Relaxed structures from a DFT study of a vacancy of Al next to interstitial H in Al2O3 (C2/m)

They can include metastable forms, forms that only their symmetry keeps from distorting, and reference structures, such as a clean host or a free molecule. Many lattices were held, and may come from another functional. Learned potentials proposed many of the starting structures, and made any amorphous part.

A supercell with the defect (39 Al, 1 H and 60 O atoms, net moment 2 μB), relaxed in r2SCAN:
100
Lattice="4.5511 -7.275 5.4425 -4.5511 -7.275 -5.4425 2.7066 0 -10.9108" pbc="T T T"
Al -1.139 -7.204 -14.754
O -0.796 -7.243 -13.04
Al -1.074 -8.727 -11.908
Al -1.086 -5.848 -11.845
O 0.727 -8.717 -11.272
O 0.749 -5.803 -11.283
O 0.751 -2.924 -11.278
O 0.782 -11.633 -11.131
Al 2.729 -11.533 -10.862
O -1.238 -7.262 -10.526
Al 0.527 -10.196 -9.86
Al 0.622 -7.3 -9.903
Al 0.612 -4.367 -9.896
O 2.41 -13.065 -9.781
O 2.367 -10.237 -9.636
O 2.457 -7.328 -9.576
O 2.457 -4.37 -9.586
O 2.464 -1.411 -9.585
Al 3.374 -8.845 -9.304
Al -2.539 -7.274 -9.288
Al 3.376 -5.851 -9.297
Al 3.379 -2.895 -9.3
O 0.253 -8.73 -8.753
O 0.326 -5.834 -8.772
O 0.328 -2.898 -8.77
O 0.201 -11.663 -8.718
O 3.768 -8.746 -7.589
O -2.151 -7.263 -7.581
O 3.798 -5.825 -7.591
O 3.798 -2.898 -7.595
O 3.829 -11.636 -7.517
Al 0.687 -11.637 -7.054
Al 0.693 -8.731 -7.061
Al 0.728 -5.811 -7.06
Al 0.724 -2.913 -7.056
O 1.65 -13.08 -6.798
O 1.64 -10.193 -6.781
O 1.635 -7.285 -6.774
O 1.67 -4.361 -6.78
O 1.639 -1.442 -6.774
Al 3.465 -7.277 -6.473
Al 3.551 -4.357 -6.467
Al 3.462 -10.147 -6.41
Al -2.463 -8.724 -6.444
Al -2.345 -5.808 -6.45
O -0.615 -11.64 -5.83
O -0.605 -8.738 -5.827
O 5.266 -7.282 -5.824
O -0.573 -5.828 -5.82
O -0.585 -2.9 -5.828
O 3.318 -11.64 -5.062
O 3.317 -8.738 -5.078
O -2.557 -7.28 -5.079
O 3.278 -5.829 -5.095
O 3.291 -2.901 -5.088
Al -0.763 -10.157 -4.493
Al 5.17 -8.715 -4.459
Al 5.046 -5.806 -4.459
Al -0.757 -7.284 -4.436
Al -0.85 -4.357 -4.442
O 1.065 -13.094 -4.133
O 1.073 -10.182 -4.139
O 1.073 -7.284 -4.136
O 1.035 -4.361 -4.135
O 1.069 -1.444 -4.136
Al 2.002 -11.639 -3.859
Al 1.978 -5.809 -3.852
Al 1.983 -2.916 -3.856
Al 2.015 -8.729 -3.845
O -1.114 -11.633 -3.41
O -1.059 -8.756 -3.308
O 4.851 -7.26 -3.324
O -1.086 -5.828 -3.319
O -1.085 -2.897 -3.317
H -0.792 -11.572 -2.501
O 2.489 -11.664 -2.194
O 2.441 -8.73 -2.15
O 2.387 -5.832 -2.144
O 2.388 -2.902 -2.147
Al -0.662 -8.841 -1.59
Al 5.247 -7.271 -1.619
Al -0.657 -5.853 -1.619
Al -0.66 -2.896 -1.618
O 0.318 -10.26 -1.255
O 0.251 -7.329 -1.33
O 0.256 -4.371 -1.33
O 0.244 -1.414 -1.324
O 0.289 -13.059 -1.117
Al 2.173 -10.196 -1.049
Al 2.086 -7.291 -0.998
Al 2.095 -4.368 -1.016
O 3.949 -7.262 -0.381
O 1.931 -11.632 0.221
O 1.95 -5.829 0.349
O 1.948 -2.9 0.342
O 1.978 -8.724 0.368
Al 3.782 -8.724 0.996
Al 3.783 -5.838 0.952
O 3.503 -7.237 2.141
Al 3.853 -7.209 3.856

A supercell with the defect (39 Al, 1 H and 60 O atoms, net moment 2 μB), relaxed in HSE06:
100
Lattice="4.5511 -7.275 5.4425 -4.5511 -7.275 -5.4425 2.7066 0 -10.9108" pbc="T T T"
Al -1.131 -7.214 -14.757
O -0.804 -7.24 -13.041
Al -1.074 -8.727 -11.909
Al -1.088 -5.853 -11.836
O 0.725 -8.714 -11.277
O 0.748 -5.805 -11.285
O 0.75 -2.923 -11.28
O 0.779 -11.632 -11.13
Al 2.729 -11.514 -10.864
O -1.24 -7.262 -10.521
Al 0.526 -10.197 -9.857
Al 0.624 -7.299 -9.903
Al 0.614 -4.366 -9.895
O 2.428 -13.075 -9.82
O 2.364 -10.232 -9.641
O 2.458 -7.327 -9.576
O 2.459 -4.371 -9.588
O 2.468 -1.413 -9.587
Al 3.371 -8.844 -9.304
Al -2.544 -7.272 -9.285
Al 3.375 -5.851 -9.296
Al 3.379 -2.897 -9.3
O 0.256 -8.729 -8.754
O 0.332 -5.833 -8.773
O 0.334 -2.896 -8.771
O 0.208 -11.665 -8.719
O 3.761 -8.748 -7.588
O -2.163 -7.258 -7.577
O 3.792 -5.824 -7.59
O 3.793 -2.898 -7.594
O 3.828 -11.637 -7.515
Al 0.687 -11.637 -7.055
Al 0.697 -8.732 -7.063
Al 0.73 -5.81 -7.062
Al 0.726 -2.912 -7.056
O 1.652 -13.077 -6.798
O 1.641 -10.195 -6.782
O 1.633 -7.285 -6.773
O 1.668 -4.36 -6.78
O 1.638 -1.44 -6.773
Al 3.461 -7.277 -6.475
Al 3.548 -4.355 -6.468
Al 3.46 -10.142 -6.4
Al -2.463 -8.723 -6.445
Al -2.34 -5.804 -6.445
O -0.617 -11.64 -5.834
O -0.604 -8.74 -5.831
O 5.258 -7.287 -5.827
O -0.571 -5.827 -5.821
O -0.585 -2.899 -5.829
O 3.319 -11.64 -5.061
O 3.316 -8.738 -5.073
O -2.549 -7.283 -5.075
O 3.275 -5.828 -5.093
O 3.29 -2.899 -5.086
Al -0.762 -10.155 -4.498
Al 5.173 -8.714 -4.458
Al 5.041 -5.801 -4.464
Al -0.753 -7.283 -4.434
Al -0.846 -4.356 -4.441
O 1.065 -13.092 -4.131
O 1.074 -10.183 -4.141
O 1.074 -7.284 -4.136
O 1.037 -4.36 -4.135
O 1.068 -1.443 -4.136
Al 2.003 -11.638 -3.857
Al 1.98 -2.913 -3.856
Al 2.012 -8.729 -3.843
Al 1.975 -5.808 -3.85
O -1.112 -11.629 -3.416
O -1.054 -8.756 -3.309
O 4.866 -7.254 -3.327
O -1.081 -5.826 -3.32
O -1.081 -2.897 -3.317
H -0.792 -11.562 -2.511
O 2.484 -11.666 -2.193
O 2.439 -8.73 -2.149
O 2.382 -5.832 -2.143
O 2.381 -2.9 -2.146
Al -0.661 -8.84 -1.59
Al 5.252 -7.268 -1.619
Al -0.655 -5.854 -1.618
Al -0.657 -2.897 -1.617
O 0.319 -10.26 -1.26
O 0.25 -7.33 -1.329
O 0.254 -4.373 -1.329
O 0.241 -1.415 -1.321
O 0.272 -13.069 -1.079
Al 2.177 -10.199 -1.054
Al 2.086 -7.291 -0.997
Al 2.094 -4.368 -1.017
O 3.95 -7.261 -0.383
O 1.933 -11.63 0.219
O 1.948 -2.899 0.342
O 1.978 -8.722 0.372
O 1.951 -5.83 0.351
Al 3.784 -5.837 0.95
Al 3.781 -8.723 0.997
O 3.509 -7.234 2.143
Al 3.845 -7.218 3.859

A supercell with the defect (39 Al, 1 H and 60 O atoms, net moment 2 μB), relaxed in PBEsol:
100
Lattice="4.5511 -7.275 5.4425 -4.5511 -7.275 -5.4425 2.7066 0 -10.9108" pbc="T T T"
Al -1.171 -7.156 -14.756
O -0.77 -7.252 -13.041
Al -1.071 -8.722 -11.907
Al -1.084 -5.833 -11.879
O 0.733 -8.728 -11.26
O 0.759 -5.811 -11.267
O 0.76 -2.917 -11.261
O 0.779 -11.637 -11.129
Al 2.724 -11.622 -10.861
O -1.232 -7.265 -10.539
Al 0.527 -10.202 -9.864
Al 0.617 -7.299 -9.91
Al 0.611 -4.365 -9.902
O 2.369 -13.035 -9.678
O 2.374 -10.264 -9.63
O 2.454 -7.337 -9.577
O 2.454 -4.367 -9.583
O 2.455 -1.398 -9.579
Al 3.379 -8.859 -9.307
Al -2.528 -7.275 -9.296
Al 3.375 -5.852 -9.297
Al 3.376 -2.882 -9.296
O 0.242 -8.731 -8.756
O 0.317 -5.835 -8.773
O 0.316 -2.899 -8.771
O 0.145 -11.648 -8.711
O 3.784 -8.748 -7.593
O -2.111 -7.277 -7.589
O 3.808 -5.829 -7.59
O 3.808 -2.9 -7.589
O 3.886 -11.631 -7.503
Al 0.685 -11.64 -7.055
Al 0.684 -8.73 -7.058
Al 0.718 -5.814 -7.055
Al 0.717 -2.916 -7.054
O 1.641 -13.088 -6.788
O 1.635 -10.19 -6.779
O 1.639 -7.286 -6.772
O 1.675 -4.365 -6.773
O 1.641 -1.444 -6.771
Al 3.476 -7.283 -6.465
Al -2.376 -5.809 -6.476
Al 3.562 -4.363 -6.457
Al 3.465 -10.166 -6.432
Al -2.466 -8.718 -6.436
O -0.619 -11.641 -5.82
O -0.611 -8.739 -5.816
O 5.279 -7.279 -5.818
O -0.582 -5.832 -5.816
O -0.586 -2.9 -5.817
O 3.323 -11.639 -5.071
O 3.317 -8.741 -5.093
O -2.575 -7.277 -5.086
O 3.284 -5.831 -5.101
O 3.287 -2.9 -5.098
Al -0.767 -10.168 -4.484
Al 5.167 -8.712 -4.466
Al -0.861 -4.365 -4.451
Al -0.769 -7.286 -4.444
Al 5.071 -5.81 -4.432
O 1.069 -13.097 -4.139
O 1.069 -10.185 -4.136
O 1.067 -7.287 -4.14
O 1.03 -4.364 -4.143
O 1.067 -1.444 -4.141
Al 2.01 -11.642 -3.859
Al 1.986 -5.813 -3.856
Al 1.987 -2.917 -3.857
Al 2.023 -8.73 -3.849
O -1.115 -11.639 -3.388
O -1.071 -8.759 -3.306
O 4.799 -7.276 -3.317
O -1.092 -5.834 -3.326
O -1.091 -2.897 -3.325
H -0.709 -11.618 -2.491
O 2.539 -11.649 -2.199
O 2.446 -8.732 -2.146
O 2.391 -5.833 -2.14
O 2.393 -2.902 -2.141
Al -0.664 -8.856 -1.585
Al 5.237 -7.274 -1.617
Al -0.667 -5.851 -1.621
Al -0.67 -2.887 -1.619
O 0.248 -7.333 -1.328
O 0.254 -4.368 -1.331
O 0.248 -1.404 -1.326
O 0.317 -13.019 -1.223
O 0.314 -10.276 -1.243
Al 2.166 -10.201 -1.042
Al 2.085 -7.293 -0.994
Al 2.092 -4.368 -1.008
O 3.942 -7.267 -0.373
O 1.931 -11.64 0.225
O 1.946 -5.828 0.345
O 1.945 -2.904 0.343
O 1.973 -8.729 0.359
Al 3.78 -8.721 0.993
Al 3.785 -5.836 0.96
O 3.483 -7.246 2.138
Al 3.881 -7.163 3.859

A supercell with the defect (39 Al, 1 H and 60 O atoms, net moment 2 μB), relaxed in RPBE:
100
Lattice="4.5511 -7.275 5.4425 -4.5511 -7.275 -5.4425 2.7066 0 -10.9108" pbc="T T T"
Al -1.17 -7.159 -14.755
O -0.758 -7.252 -13.046
Al -1.068 -8.723 -11.915
Al -1.082 -5.835 -11.88
O 0.736 -8.725 -11.261
O 0.759 -5.805 -11.275
O 0.76 -2.923 -11.27
O 0.785 -11.638 -11.141
Al 2.726 -11.615 -10.858
O -1.239 -7.264 -10.54
Al 0.526 -10.198 -9.866
Al 0.611 -7.298 -9.906
Al 0.604 -4.365 -9.899
O 2.37 -13.033 -9.669
O 2.369 -10.26 -9.624
O 2.448 -7.334 -9.573
O 2.45 -4.367 -9.58
O 2.451 -1.401 -9.576
Al 3.375 -8.857 -9.309
Al -2.528 -7.275 -9.293
Al 3.374 -5.852 -9.298
Al 3.375 -2.883 -9.298
O 0.226 -8.73 -8.753
O 0.297 -5.833 -8.77
O 0.297 -2.9 -8.768
O 0.138 -11.648 -8.713
O 3.798 -8.748 -7.6
O -2.094 -7.275 -7.592
O 3.825 -5.829 -7.597
O 3.824 -2.901 -7.596
O 3.867 -11.633 -7.545
Al 0.683 -11.639 -7.057
Al 0.685 -8.73 -7.059
Al 0.716 -5.814 -7.057
Al 0.715 -2.916 -7.056
O 1.643 -13.086 -6.798
O 1.639 -10.192 -6.788
O 1.641 -7.285 -6.78
O 1.676 -4.365 -6.781
O 1.642 -1.445 -6.778
Al 3.48 -7.283 -6.473
Al -2.372 -5.81 -6.473
Al 3.565 -4.364 -6.465
Al 3.467 -10.164 -6.437
Al -2.457 -8.719 -6.439
O -0.611 -11.641 -5.815
O -0.604 -8.739 -5.813
O 5.284 -7.281 -5.819
O -0.578 -5.831 -5.812
O -0.58 -2.901 -5.813
O 3.314 -11.64 -5.079
O 3.312 -8.741 -5.095
O -2.578 -7.278 -5.085
O 3.281 -5.83 -5.104
O 3.284 -2.901 -5.102
Al -0.769 -10.167 -4.475
Al 5.162 -8.712 -4.461
Al -0.772 -7.284 -4.435
Al 5.069 -5.812 -4.434
Al -0.863 -4.365 -4.441
O 1.066 -13.097 -4.13
O 1.067 -10.185 -4.128
O 1.066 -7.286 -4.131
O 1.031 -4.365 -4.134
O 1.066 -1.446 -4.132
Al 2.01 -11.641 -3.858
Al 1.989 -5.813 -3.854
Al 1.991 -2.918 -3.857
Al 2.023 -8.731 -3.847
O -1.135 -11.639 -3.376
O -1.087 -8.758 -3.299
O 4.786 -7.275 -3.314
O -1.11 -5.832 -3.316
O -1.109 -2.899 -3.315
H -0.741 -11.62 -2.485
O 2.548 -11.649 -2.199
O 2.465 -8.732 -2.15
O 2.413 -5.833 -2.145
O 2.416 -2.902 -2.146
Al -0.662 -8.853 -1.584
Al 5.236 -7.274 -1.619
Al -0.659 -5.852 -1.62
Al -0.661 -2.885 -1.618
O 0.319 -10.274 -1.251
O 0.255 -7.333 -1.332
O 0.262 -4.367 -1.335
O 0.256 -1.404 -1.33
O 0.319 -13.021 -1.226
Al 2.171 -10.198 -1.041
Al 2.093 -7.293 -0.999
Al 2.1 -4.369 -1.012
O 3.949 -7.267 -0.369
O 1.928 -11.639 0.235
O 1.944 -5.828 0.345
O 1.943 -2.904 0.343
O 1.969 -8.728 0.36
Al 3.776 -8.723 1.002
Al 3.782 -5.838 0.967
O 3.469 -7.247 2.145
Al 3.882 -7.166 3.86
